Computed values

gadolinium gallium oxide Gd3GaO6 in No. 8
functional: GGA-PBEsol
remark: doubtful: the cell and its end members may not have kept one structure
ΔE_mix vs. C2/m Ga2O3 and C2/m Gd2O3: 145.9 meV per atom